Simulation summary

r2SCAN run on BaAuSi in P-6m2 finished: volume per atom = 27 Å^3/atom
PET-OMat-S (machine-learned potential) run on Hf2Ti2In in Pmmn, 2/2 SL finished: volume per atom = 20 Å^3/atom
r2SCAN run on potassium aluminate (KAlO2) in P6_3/mmc finished: lattice parameter along the a axis = 2.933 Å, length of lattice vector c = 11.96 Å, calculated density = 3.655 g/cc, mean nearest-neighbour distance = 2.125 Å, average distance d_avg from K to the 12 nearest atoms = 2.780 Å
r²SCAN+rVV10 run on Mn2SSe2, two-dimensional crystal, double layer, interlayer rotation 180°, Se–Se eclipsed across the interface finished: lattice parameter along the a axis = 3.561 Å, mean nearest-neighbour distance = 2.504 Å, z_max − z_min of the atomic positions = 15.42 Å, center-to-center interlayer distance = 9.521 Å
PBEsol run on triiron silicide (Fe3Si) in Pm-3n finished: formation energy per atom = -0.3 eV atom⁻¹ [experiment: Fe3Si (Fm-3m): formation enthalpy -0.243 eV/atom (298 K)]
PBEsol+DMFT run on Y2FeAg in P4/mmm finished: largest paramagnetic-state d-shell local moment at long times = 0.556 Bohr magnetons, max. d-shell μ_inst = 1.816 Bohr magnetons, mass enhancement factor = 1.431
HSE06 run on RbBrCl2 in R-3m finished: formation energy per atom = -1.1 eV atom⁻¹ [experiment: RbBrCl2 (phase not stated): formation enthalpy -116.2 kcal/mol (298 K)]
LDA run on Te2Se, two-dimensional crystal, two monolayers in the same orientation, tellurium above tellurium (remark: doubtful: a label or description may not fit the structure that was computed) finished: ionisation energy = 5.8 eV
PET-OMAD-S (machine-learned potential) run on Ga2PAs in Cm finished: formation energy per atom = -0.3 eV atom⁻¹
PBEsol run on K2AlInSb2 in Cm, 3/3 SL finished: volume per atom = 34 Å^3/atom
PBEsol run on SnGeTe2, two-dimensional crystal (remark: doubtful) finished: ionisation energy = 4.8 eV
TM run on Y4CdPdAg2 in P4/mmm, 1 + 1 superlattice (remark: doubtful: it includes the strain energy of another functional's geometry) finished: formation energy per atom = -0.4 eV atom⁻¹
rMS-RPBEl run on Hf3Ti3Al2 in P21/m, 2 + 2 superlattice (remark: doubtful: it includes the strain energy of another functional's geometry) finished: formation energy per atom = -0.2 eV atom⁻¹
MACE-MPA-0 (machine-learned potential) run on Nb2SiB in P6_3/mmc finished: elastic stiffness coefficient c44 = 127.2 GPa, highest Γ-point phonon frequency of the simulation cell = 447.4 1/cm, Poisson's ratio (Voigt–Reuss–Hill average) = 0.277, polycrystalline longitudinal sound velocity = 6.043 km/s, isotropic aggregate VS = 3.357 km/s, Debye temperature from elastic wave velocities = 456.9 K
MACE-MPA-0 (machine-learned potential) run on ScGaNb2O8 in P2, 1/1 SL finished: G_VRH = 59.15 GPa, VRH-averaged elastic modulus E = 158.7 GPa, highest Γ-point phonon frequency of the simulation cell = 781.5 1/cm, Poisson's ratio (Voigt–Reuss–Hill average) = 0.342, polycrystalline longitudinal sound velocity = 6.938 km/s, isotropic aggregate VS = 3.402 km/s
PBEsol run on manganese diboride (MnB2) in P6/mmm (remark: not the ground state) finished: magnetic moment per atom = 0.6 μ_B/atom [experiment: saturation moment per atom 0.0833 μB (AlB2 type, bulk magnetic measurements)]
SevenNet-l3i5 (machine-learned potential) run on NaLaNiCuAs2 in P-6m2, 2/2 SL finished: elastic stiffness coefficient c44 = 20.72 GPa, Poisson's ratio (Voigt–Reuss–Hill average) = 0.275, polycrystalline longitudinal sound velocity = 3.588 km/s, isotropic aggregate VS = 1.998 km/s, Debye temperature from elastic wave velocities = 242.6 K
PBEsol run on Sc2AlGaN4 in Pm, 3/3 SL finished: median of the optical transition energies = 6.122 eV
MACE-MPA-0 (machine-learned potential) run on MoCr5AlGa in Pmm2, 1 + 1 superlattice finished: volume per atom = 13 Å^3/atom
PBEsol run on SrCaAg2AsP in P3m1, 1/1 SL finished: volume per atom = 22 Å^3/atom
r2SCAN run on VFe2Ni2 in C2/m (remark: not the ground state; doubtful: it includes the strain energy of another functional's geometry) finished: formation energy per atom = 0.0 eV atom⁻¹
r2SCAN run on Rb2HfF4Br2 in C2/m (remark: doubtful) finished: hole conductivity effective mass (directional harmonic mean) = 5.776 m_0
PET-OMat-S (machine-learned potential) run on CuRuAl2 in P4/mmm, 1/1 SL finished: volume per atom = 13 Å^3/atom
r²SCAN-L run on SnAu in P6/mmm, 3/3 SL finished: calculated E_gap = 0.0 eV [experiment: SnAu (B8_1, P63/mmc): band gap 0 eV (a metal, no gap)]
rMS-RPBEl run on Sc2Mn2CoAl in C2/m finished: DOS within ~0.4 eV of EF = 0.816 states/eV per atom, spin polarization ratio near the Fermi energy = -5.88 %, largest on-site spin moment = 1.099 Bohr magnetons
PBEsol+D3(BJ) run on Ga2TeSe, two-dimensional crystal, bilayer, one layer rotated by 180°, Se directly above Te (remark: doubtful) finished: CBM depth below vacuum = 3.7 eV
MACE-MPA-0 (machine-learned potential) run on Hf3Nb3Si2 in R-3, 2 + 2 superlattice finished: G_VRH = 79.16 GPa, VRH-averaged elastic modulus E = 204.3 GPa, Poisson's ratio (Voigt–Reuss–Hill average) = 0.290, polycrystalline longitudinal sound velocity = 5.118 km/s, isotropic aggregate VS = 2.781 km/s, Debye temperature from elastic wave velocities = 354.8 K
PBEsol run on MnRuAs2P2 in P2/m, 1/1 SL finished: magnetic moment per atom = 0.2 μ_B/atom
WC run on MnMoCo2Ni4 in P4/mmm, 1/1 SL finished: DOS within ~0.4 eV of EF = 1.009 states/eV per atom, spin polarization ratio near the Fermi energy = 10.66 %, largest on-site spin moment = 2.975 Bohr magnetons, E_MAE (easy axis > 0) = 0.001 meV per atom, MCA energy density (+ easy axis, − easy plane) = 0.009 MJ/m³, orbital moment of the most magnetic element = 0.030 Bohr magnetons
EAM (force field) run on CoNiCuAl3 in Pmmm, 1/1 SL finished: volume per atom = 13 Å^3/atom
PBEsol run on VFePt2 in P4/mmm (remark: doubtful) finished: lattice parameter along the a axis = 3.780 Å, length of lattice vector c = 3.786 Å, calculated density = 15.25 g/cc, mean nearest-neighbour distance = 2.673 Å, average distance d_avg from Pt to the 12 nearest atoms = 2.674 Å
r2SCAN run on Zn2Ga2O5 in R3m finished: formation energy per atom = -1.9 eV atom⁻¹